Computed values

In₂Ga₂SSe₃ [P3m1, #156], Ge on the Ga site (site 2 of 2), 1 out of 8 / PBE+D3 (remark: doubtful: the moment doesn't fit the electron count, so bands are partly filled on this k-mesh) / net spin magnetic moment per cell 0.614 μB / largest local magnetic moment (spin contribution) 0.068 μB
α-Ti [P63/mmc], (0001) surface, 9.3 Å film / PW91 (remark: doubtful: it includes the strain energy of another functional's geometry) / specific surface energy 1.94 J/m^2; vs expt.: Ti (P63/mmc): mean surface energy 1.7 J/m²
ordered Sn₀.₅Si₀.₅O₂ [Pc, #7] / SCAN (remark: doubtful) / hole effective mass mh* harmonically averaged over directions 4.767 m_e
α-Ge₃N₄, S on the N site (site 3 of 4), 1 out of 16 / PBE+D3 (remark: doubtful: it includes the strain energy of another functional's geometry) / ΔE_sub 2.00 eV
GaAlO₃ [R3c, #161], Zn on the Ga site, 1 out of 8 / PBE / net spin magnetic moment per cell 1 μB / largest local magnetic moment (spin contribution) 0.092 μB
LaCu2Si2 [I4/mmm], (100) surface, 6.2 Å film / PBEsol / specific surface energy 1.65 J/m^2
Pt2Mo-type VNi₂ / PBEsol / density of states N(E) averaged over approximately EF ± 0.2 eV 0.855 states/eV per atom / Fermi velocity averaged over the Fermi surface 3.478 10⁵ m/s
InAl₅N₆ [P3m1, #156] / LDA / lattice constant a 3.154 angstrom / unit-cell parameter c 15.36 angstrom
Ge3C [P63mc], neutral Ge vacancy (next to 3 C), 32-atom cell / GFN1-xTB (tight binding) / density of states N(E) averaged over approximately EF ± 0.4 eV 0.180 states/eV per atom
TiWGe₂Si₂ [C2, #5], (100) facet, film thickness 4.2 Å / PBEsol / specific surface energy 1.61 J/m^2
Ge-I / PBE / density of states N(E) averaged over approximately EF ± 0.4 eV 0.048 states/eV per atom / max. Γ phonon freq. (computed cell) 272.0 cm^-1
CuPt-ordered GaAs₀.₅Sb₀.₅, Ge on the As site, 1 out of 7 / LDA / density of states N(E) averaged over approximately EF ± 0.4 eV 0.131 states/eV per atom